| crystal | symmetry | case | method | remark | result |
|---|---|---|---|---|---|
| wurtzite aluminium nitride | No. 186 | V_N–Sc_Al center, charge 0, spin 1/2, about Cs symmetry, nucleus: N with 4 Al at 1.87 to 1.89 Å, 3.62 Å from the atom with the most spin, mean of 2 alike | PBEsol on HSE06 geometries | - | isotropic part of the nitrogen-14 hyperfine tensor 18.9 MHz; dipolar hyperfine coupling T of ¹⁴N (A∥ = A_iso + 2T) 2.23 MHz; C_Q(¹⁴N) -0.15 MHz; atomic spin population (Voronoi partitioning) 0.053 electrons |
| β-trisilicon tetranitride | No. 176 | Ir_i center, charge +2, spin 1/2, about Ci symmetry, nucleus: N with 3 Si at 1.78 to 1.80 Å and 1 Ir at 2.26 Å, 2.26 Å from the atom with the most spin, mean of 2 alike | r²SCAN on HSE06 geometries | in a test radical the isotropic part was over 25% off the all-electron value | isotropic part of the nitrogen-14 hyperfine tensor 1.66 MHz; dipolar hyperfine coupling T of ¹⁴N (A∥ = A_iso + 2T) 0.32 MHz |
| wurtzite gallium(III) nitride | No. 186 | Au_i center, charge 0, spin 1/2, about C1 symmetry, nucleus: N with 4 Ga at 1.90 to 1.96 Å, 1.9 Å from the atom with the most spin | hybrid DFT (HSE06) | - | isotropic part of the nitrogen-14 hyperfine tensor 26.5 MHz; dipolar hyperfine coupling T of ¹⁴N (A∥ = A_iso + 2T) 3.52 MHz; C_Q(¹⁴N) -1.19 MHz; asymmetry parameter η 0.68; atomic spin population (Voronoi partitioning) 0.071 electrons; atomic s spin population ρ_s (PAW sphere) 0.009 electrons |
| sinoite (disilicon dinitride oxide) | - | N_O–Al_Si center, charge 0, spin 1, about C1 symmetry, nucleus: N with 2 Si at 1.69 Å and 1 Al at 1.79 Å, 2.89 Å from the atom with the most spin, mean of 2 alike | PBEsol on HSE06 geometries | - | isotropic part of the nitrogen-14 hyperfine tensor 3.50 MHz; dipolar hyperfine coupling T of ¹⁴N (A∥ = A_iso + 2T) 2.17 MHz; atomic spin population (Voronoi partitioning) 0.085 electrons |